Simulation summary

We ran GFN1-xTB (tight binding) on trigonal NbSSe (space group P3m1, no. 156) (+2.4% biaxial strain in the (0001) plane, other dimensions held) and found that its calculated E_gap is 0.00 eV.
We ran PBE on monoclinic AsLa₂O₈Ta (space group Cm, no. 8) (-1% biaxial strain in the (001) plane) and found that its average volume per atom is 13.2 A^3/atom.
We ran LDA on rhombohedral scandium zinc aluminum oxide ScZnAlO₄ (space group R3m, no. 160) (+1.5% biaxial strain in the (0001) plane, other dimensions held) and found that its total energy per atom referenced to zero strain is 6.023 meV/atom and its direction-averaged in-plane stress σip (positive for tension) is 6.363 GPa.
We ran PBEsol on rutile F₂Zn (space group P4₂/mnm, no. 136) (at 2.5 GPa) and found that its length of lattice vector a is 4.676 Å, its lattice parameter c is 3.119 Å, its mass per unit volume is 5.035 g cm⁻³, its average nearest-neighbor distance is 2.006 Å and its minimum Zn–neighbor distance d_min is 2.006 Å. In experiments on F2Zn (rutile, P42/mnm) at ambient pressure, a = 4.7, c = 3.13 Å. In experiments on F2Zn (tetragonal, P42/mnm) at ambient pressure, the density is 4.95 g/cm³.
When monoclinic GeN₄Si₂ (space group Cc, no. 9) is calculated with PBEsol (remark: doubtful), the formation energy is -0.75 eV per atom.
When orthorhombic lithium copper fluoride LiCu₂F₅ (space group Cmcm, no. 63) (+2.4% uniaxial strain along [001]) is calculated with MACE-MPA-0 (machine-learned potential), the average volume per atom is 13.0 A^3/atom.
We ran r²SCAN on Ag3As (space group Pmm2) (+1% biaxial strain in the (001) plane) and found that its calculated E_gap is 0.00 eV.
When orthorhombic zirconium tungsten silicide ZrW₃Si₄ (space group Pmm2, no. 25) (+1.5% shear strain between [001] and [010]) is calculated with rSCAN, the DOS near EF (about ±0.2 eV) is 0.383 states/eV per atom.
We ran PBEsol on orthorhombic cesium copper chloride CsCu₂Cl₃ (space group Cmcm, no. 63) and found that its reciprocal of the direction-averaged inverse hole effective mass is 3.079 m_0.
We ran PBE on tetragonal lanthanum iron cobalt silicide La₂FeCoSi₂ (space group P4̄m2, no. 115) (-1% biaxial strain in the (100) plane) and found that its DOS near EF (about ±0.2 eV) is 0.514 states/eV per atom.
We ran SCAN on TiWO5 (space group I4mm) (remark: doubtful) and found that its reciprocal of the direction-averaged inverse hole effective mass is 1.449 m_0.
When rhombohedral magnesium cadmium sulfide MgCdS₂ (space group R3̄m, no. 166) (+0.75% biaxial strain in the (0001) plane) is calculated with PBEsol, the conduction-band effective mass is 0.28 m_0.
We ran r²SCAN on monoclinic C₃HfN₃Ti₅ (space group Cm, no. 8) (+1.2% biaxial strain in the (100) plane) and found that its average volume per atom is 10.4 A^3/atom.
We ran PBE+D3(BJ)+SOC on hexagonal Mg-Bi compound Mg₂Bi (space group P6/mmm, no. 191) and found that its DOS near EF (about ±0.2 eV) is 0.541 states/eV per atom and its mean Fermi speed is 8.206 10⁵ m/s.
When orthorhombic GeNiPtSi (space group Pmn2₁, no. 31) is calculated with rVV10, the DOS near EF (about ±0.2 eV) is 0.261 states/eV per atom.
When trigonal Fe-Co-Pt-Ni compound Fe₃CoPtNi (space group P3m1, no. 156) (-0.75% biaxial strain in the (0001) plane) is calculated with PBEsol, the net magnetization is 1.64 μB per atom.